{"compound": "GaMo4Se8", "space_group": "Imm2", "method": "r²SCAN", "effective electron mass in the c direction [m₀]": 7.1, "me*[100] [m₀]": 9.6, "me*[010] [m₀]": 12}
{"compound": "BaCeCs2O4", "space_group": "P2/m, No. 10", "method": "r²SCAN", "me*[010] [m₀]": 17}
{"compound": "Cl6Cs2KY", "space_group": "P21/c, No. 14", "method": "r²SCAN+rVV10", "electron effective mass at 4° from c* [m₀]": 2.0, "me*[010] [m₀]": 3.3, "me* (4° from [100]) [m₀]": 3.6}
{"compound": "MgSeF6", "space_group": "P21/c", "method": "r²SCAN", "me*[010] [m₀]": 1.5, "electron effective mass at 6° from c* [m₀]": 1.9, "me* (6° from [100]) [m₀]": 2.2}
{"compound": "BiCl6InNa2", "space_group": "R3, No. 146", "method": "r²SCAN+rVV10", "conduction-band effective mass parallel to the ab plane [m₀]": 2.5, "effective electron mass in the c direction [m₀]": 2.9}
{"compound": "Ba2OPo", "space_group": "P4/nmm, No. 129", "method": "r²SCAN+rVV10", "conduction-band effective mass parallel to the ab plane [m₀]": 0.28, "effective electron mass in the c direction [m₀]": 0.98}
{"compound": "Re2SCl12", "space_group": "P21/m", "method": "r²SCAN+rVV10", "me*[010] [m₀]": 19, "effective mass mn* for electrons 16° away from [101] [m₀]": 24, "effective mass mn* for electrons 14° away from [10−1] [m₀]": 36}
{"compound": "Be2BiF8Rb", "space_group": "R32, No. 155", "method": "r²SCAN", "conduction-band effective mass parallel to the ab plane [m₀]": 2.7}
{"compound": "AlSnAsO6", "space_group": "P-31c", "method": "r²SCAN", "conduction-band effective mass parallel to the ab plane [m₀]": 0.30, "effective electron mass in the c direction [m₀]": 0.28}
{"compound": "AgF5Rb2", "space_group": "P4/mmm, No. 123", "method": "r²SCAN", "effective electron mass in the c direction [m₀]": 0.25}
{"compound": "C11H8Br3O7Re", "space_group": "P-1", "method": "r²SCAN+rVV10", "effective electron mass at 17° to the a* axis [m₀]": 12, "effective mass mn* for electrons 17° away from [1−1−1] [m₀]": 30}
{"compound": "SrCu2Se2", "space_group": "I4/mmm", "method": "r²SCAN", "conduction-band effective mass parallel to the ab plane [m₀]": 0.32, "effective electron mass in the c direction [m₀]": 0.23}
{"compound": "KTl2TiCl6", "space_group": "P-1", "method": "r²SCAN+U+rVV10", "me* (13° from [100]) [m₀]": 3.1, "me* at 18° from the (010) plane normal [m₀]": 5.5, "electron effective mass at 4° from c* [m₀]": 11}
{"compound": "GaPSZn", "space_group": "R3m, No. 160", "method": "r²SCAN", "conduction-band effective mass parallel to the ab plane [m₀]": 0.43, "effective electron mass in the c direction [m₀]": 0.28}
{"compound": "AgO5SnV", "space_group": "C2/c, No. 15", "method": "r²SCAN", "me* at 4° from c [m₀]": 1.0, "me*[010] [m₀]": 1.1, "effective electron mass at 4° to the a* axis [m₀]": 2.0}
{"compound": "AuRbS3Zr", "space_group": "P21/m, No. 11", "method": "r²SCAN+rVV10", "me*[010] [m₀]": 0.64, "[101]-direction electron mass [m₀]": 0.92, "effective mass mn* for electrons 6° away from [10−1] [m₀]": 28}
{"compound": "AgCs2F12Fe3", "space_group": "P-1, No. 2", "method": "r²SCAN+U", "effective electron mass in the c direction [m₀]": 3.5, "me* at 18° from the (010) plane normal [m₀]": 28}
{"compound": "F6K2RbSb", "space_group": "R3, No. 146", "method": "r²SCAN", "conduction-band effective mass parallel to the ab plane [m₀]": 1.8, "effective electron mass in the c direction [m₀]": 1.4}
{"compound": "C24H26N4S2", "space_group": "P-1, No. 2", "method": "r²SCAN+rVV10", "me* (7° from [100]) [m₀]": 1.6, "effective electron mass along a direction 4° from [010] [m₀]": 18}
{"compound": "LaNp2Rb3Te6", "space_group": "C2/m, No. 12", "method": "r²SCAN+rVV10", "me*[100] [m₀]": 0.39, "me*[010] [m₀]": 0.66, "electron effective mass perpendicular to the ab plane [m₀]": 0.78}
{"compound": "Ba5PdSe4", "space_group": "I4/mmm", "method": "r²SCAN+rVV10", "conduction-band effective mass parallel to the ab plane [m₀]": 0.17}
{"compound": "pentavanadium octasulfide", "space_group": "C2/m, No. 12", "method": "r²SCAN", "electron effective mass at 10° from c* [m₀]": 5.5, "me*[010] [m₀]": 7.0, "me* (10° from [100]) [m₀]": 11}
{"compound": "C6H2K2N2O4", "space_group": "Pnma", "method": "r²SCAN+rVV10", "effective electron mass in the c direction [m₀]": 1.8, "me*[100] [m₀]": 2.0, "me*[010] [m₀]": 2.7}
{"compound": "B2O6PuSr", "space_group": "R-3, No. 148", "method": "r²SCAN", "conduction-band effective mass parallel to the ab plane [m₀]": 30}